Computed values

Within GGA-PBEsol, CsRbTe in P4/nmm (+1.5% biaxial strain in the (001) plane) is found to have an E(ε) − E(0) of 1.485 meV/atom and a mean biaxial stress (tension positive) of 0.306 GPa. Within r²SCAN, zinc-blende ZnS in F-43m ((111) in-plane biaxial strain of -3%, no out-of-plane cell relaxation) is found to have an E(ε) − E(0) of 23.02 meV/atom and a mean biaxial stress (tension positive) of -6.543 GPa. NaLiSrSiO4 in I-4 (-2% biaxial strain parallel to (001)) was studied in CHGNet 0.3.0+D3(BJ) (machine-learned potential), where its E(ε) − E(0) equals 3.673 meV/atom and its mean biaxial stress (tension positive) equals -2.384 GPa. Within r²SCAN, NaBrF2 in P6_3/mmc (-1% strain applied along the [0001] axis) is found to have an E(ε) − E(0) of 0.317 meV/atom and an applied uniaxial stress (σ > 0 for tension) of -0.554 GPa. Within PET-MAD-S 1.6+D3(BJ) (machine-learned potential), Li7TaO6 in R3 (+2.4% [0001] uniaxial strain, lateral dimensions fixed) is found to have an E(ε) − E(0) of 3.109 meV/atom and an applied uniaxial stress (σ > 0 for tension) of 4.506 GPa. SnSi3 in Pmmn (-3% uniaxial strain along [010]) was studied in GGA-PBEsol, where its E(ε) − E(0) equals 8.432 meV/atom and its applied uniaxial stress (σ > 0 for tension) equals -3.887 GPa. Within WC, KMg4SbBi2 in P4/mmm (+1.6% strain applied along the [001] axis) is found to have an E(ε) − E(0) of 0.875 meV/atom and an applied uniaxial stress (σ > 0 for tension) of 0.551 GPa. Within MACE-MPA-0 (machine-learned potential), BaMnGa2Ge in P4/mmm (+1.2% biaxial strain in the (100) plane) is found to have an E(ε) − E(0) of 2.883 meV/atom and a mean biaxial stress (tension positive) of 1.677 GPa.